Calculated properties

[HSE06+D3] Sn19Ga2Sr19O40 [C2]: calculated band gap = 0.41 eV
[r²SCAN+rVV10] Sr5Bi3O [I4/mcm]: density = 6.03 g/cm³, energy above competing phases = 16 meV/atom, cohesive energy = 3.81 eV/atom